Computed values

Ir(hfac)* + O* → Ir(CF3C(O)CC(CF3)O)* + OH* over Ir(100), hfac being hexafluoroacetylacetonate, hfac: hexafluoroacetylacetonate
functional: harmonic transition-state theory on rev-vdW-DF2
remark: this method missed its lab check on barriers
base-10 logarithm of the per-site forward rate constant in s⁻¹ at 200 °C and unit coverages: 3.8
base-10 logarithm of the per-site forward rate constant in s⁻¹ at 300 °C and unit coverages: 5.5
base-10 logarithm of the per-site forward rate constant in s⁻¹ at 400 °C and unit coverages: 6.7
log10 of the reverse reaction rate per site in s⁻¹ at unit coverages and 300 °C: 1.7